Calculated properties

Compound	Symmetry	Method	ρ$_{calc}$ [g/cm³]	Mean distance to the closest neighbouring atom [angstrom]	a [angstrom]	b lattice parameter [angstrom]	c lattice constant [angstrom]	Average Al-site bond length (4 nearest neighbors) [angstrom]
YAl2GaN4	Pmm2	HSE06 hybrid DFT	4.542	1.958	3.264	6.652	4.522	1.927